| Formula | Symmetry | System | Theory | Remark | Result |
|---|---|---|---|---|---|
| TiCoSn | Pnma | Pb substituting for Sn, 1 in 8 | GGA-PBEsol | - | density of states within about 0.4 eV of the Fermi energy 0.572 states/eV per atom |
| Pt5SiBi | No. 123 | neutral Pt-on-Bi antisite defect (Pt_{Bi}), simulation box of 28 atoms | rMS-RPBEl | doubtful: the average over energy may be far from the value at the Fermi level itself, and can even change the other way | density of states within about 0.4 eV of the Fermi energy 0.499 states/eV per atom |
| AlAu2Mn | No. 194 | neutral vacant Al site (Va_{Al}), simulation box of 32 atoms | r2SCAN+rVV10 | - | density of states within about 0.4 eV of the Fermi energy 0.300 states/eV per atom; spin polarization near E_F -1.02 %; net magnetic moment of the simulation cell (spin only) 34.95 μ_B; largest local spin magnetic moment μ_spin 4.408 μ_B |
| CuAgS6 | No. 2 | neutral vacant S site (Va_{S}) (next to 2 Cu and 1 S), simulation box of 32 atoms | optPBE-vdW | - | density of states within about 0.4 eV of the Fermi energy 0.325 states/eV per atom |
| Pt4Yb3 | No. 148 | - | r²SCAN | doubtful: the average over energy may be far from the value at the Fermi level itself, and can even change the other way | density of states within about 0.4 eV of the Fermi energy 6.546 states/eV per atom |
| GaIn3Rh3 | No. 166 | Ag dopant on an In site (Ag_{In}), x_Ag = 8.33% | WC | - | density of states within about 0.4 eV of the Fermi energy 0.485 states/eV per atom |
| ZnCuRhY3Mg3 | No. 143 | - | HSE | - | density of states within about 0.4 eV of the Fermi energy 0.661 states/eV per atom |
| CuPt7 | No. 225 | Ag dopant on a Pt site (Ag_{Pt}) (next to 12 Pt), 1/28 substitution | WC | - | density of states within about 0.4 eV of the Fermi energy 1.151 states/eV per atom |
| Al4CuCo | No. 156 | neutral vacant Co site (Va_{Co}), simulation box of 24 atoms | GGA-PBEsol | - | density of states within about 0.4 eV of the Fermi energy 0.450 states/eV per atom; net magnetic moment of the simulation cell (spin only) 0.000 μ_B; largest local spin magnetic moment μ_spin 0.000 μ_B |
| Ag4BaAs2 | No. 136 | Se dopant on an As site (Se_{As}), 1/8 substitution | MGGAC | - | density of states within about 0.4 eV of the Fermi energy 0.168 states/eV per atom |
| La2Rh3ZnGe4 | P-4m2 | neutral Zn-on-Rh antisite (4-fold site), 30-atom cell | r²SCAN | - | density of states within about 0.4 eV of the Fermi energy 0.499 states/eV per atom |
| Sn3Te2S2 | P-1 | Se substituting for Te, 1 in 10 | r²SCAN | - | density of states within about 0.4 eV of the Fermi energy 0.341 states/eV per atom |
| LaPdCd | P31m | Au substituting for Pd (next to 3 Cd and 6 La), 1 in 9 | HSEsol | - | density of states within about 0.4 eV of the Fermi energy 0.598 states/eV per atom |
| Pb8AuAg3Ca4 | No. 121 | - | GGA-PBEsol | - | density of states within about 0.4 eV of the Fermi energy 0.466 states/eV per atom; frequency of the highest optical mode at Γ in the computed cell 176.2 1/cm; mixing energy relative to CaAgPb2 and CaAuPb2 in the P4/nmm structure -1.146 meV per atom |
| MoW2HfSi7As | No. 38 | intermediate pair | r2SCAN-L | - | density of states within about 0.4 eV of the Fermi energy 0.270 states/eV per atom |
| Al2Mg6Sr | No. 123 | neutral interstitial N (N_{i}), simulation box of 72 atoms | GGA-PBEsol | - | density of states within about 0.4 eV of the Fermi energy 0.455 states/eV per atom |